DFT results

r²SCAN+rVV10 with HSE06 band edges run on trigonal HfS2(0001)/cubic ZnS(110), fit 3 finished: Ev(film) - Ev(substrate) = -0.178 eV, Ec(film) - Ec(substrate) = -1.74 eV
r²SCAN+rVV10 with HSE06 band edges run on trigonal CaMg2Sb2(0001)/TiO2(101) (P42/mnm), fit 3 finished: Ev(film) - Ev(substrate) = 3.06 eV, Ec(film) - Ec(substrate) = 0.859 eV
r²SCAN+rVV10 with HSE06 band edges run on trigonal SnS2(0001)/tetragonal PtS(110) finished: Ev(film) - Ev(substrate) = -1.80 eV, Ec(film) - Ec(substrate) = -1.09 eV
r²SCAN+rVV10 run on hexagonal Zr(10-11)/tetragonal Zr3GeO8(101) junction, fit 2 finished: minimum atom–atom distance between film and substrate = 2.07 Å, interface dipole Δ = 1.36 eV
r²SCAN+rVV10 with HSE06 band edges run on trigonal SiO2(10-10)/wurtzite-derived Mg2PN3(100) finished: Ev(film) - Ev(substrate) = -3.43 eV, Ec(film) - Ec(substrate) = -0.720 eV
DFT (r2SCAN) run on HfSi contact to Ge(110) finished: areal energy density of the interface = 1.14 J m⁻²
r²SCAN+rVV10 run on hexagonal InGaO3(0001)/hexagonal ZnO(0001)B junction, fit 2 finished: interface separation energy = 1.47 J m⁻², minimum atom–atom distance between film and substrate = 1.85 Å
r²SCAN+rVV10 run on C15 YPt2(111)/413 MAX phase AlTi4N3(0001) junction finished: interface separation energy = 4.74 J m⁻², minimum atom–atom distance between film and substrate = 2.47 Å, contact potential difference Φ(film) − Φ(substrate) = 0.0534 eV
r²SCAN+rVV10 run on fcc Au(111)/rhombohedral CaMgC2O6(21-34) junction finished: minimum atom–atom distance between film and substrate = 2.33 Å, interface dipole Δ = 0.444 eV
r²SCAN+rVV10 run on Fm-3m KBr(110) on I-42d CuGaSe2(110) finished: interface separation energy = 0.292 J m⁻², minimum atom–atom distance between film and substrate = 2.57 Å, interface dipole Δ = -1.95 eV
r²SCAN+rVV10 run on ML PtSe2/Tl(0001) finished: energy per unit area to separate the interface into unrelaxed slabs = 0.581 J m⁻², interlayer spacing at the contact = 2.91 Å, contact work function = 3.63 eV, change in vacuum level upon adsorption of the 2D material = 1.02 eV
r²SCAN+rVV10 run on Im-3m Ta(100) on Ccce AuSn4(010) finished: interface separation energy = 2.91 J m⁻², minimum atom–atom distance between film and substrate = 2.72 Å, contact potential difference Φ(film) − Φ(substrate) = -0.339 eV